DFT results

Ga-site vacancy with 3 H atoms added, near the interface of Al2O3 on (0001) GaN, d = 3.4 Å into GaN, interface 1: Ga-polar GaN(0001)/Al2O3 / HISS (remark: one site in one model; the defect moves or rebonds away from this site; includes a wider rearrangement of the stack; not checked against measurements) / binding energy against dissociation into 3 free H atoms (positive = bound), with charge +2 conserved 11.53 eV / binding energy against dissociation into 3 free H atoms (positive = bound), with charge +1 conserved 14.04 eV / dissociation energy into 3 free H atoms, Fermi level at the VBM of GaN 9.21 eV / binding energy of 3 H atoms with respect to free atoms, positive for bound, Fermi level at the middle of the GaN band gap 13.79 eV
Ge vacancy with added 3 H near the interface of pseudomorphic Si0.5Ge0.5 on Si(001), 3.5 Å deep in Si0.5Ge0.5, measured from interface 1 / HSE06 hybrid DFT (remark: one site in one model; a nearby site is lower; a lower state of another sort isn't counted; not checked against measurements) / binding energy against dissociation into 3 free H atoms (positive = bound), with charge 0 conserved 8.21 eV / dissociation energy into 3 free H atoms, Fermi level at the VBM of Si0.5Ge0.5 8.21 eV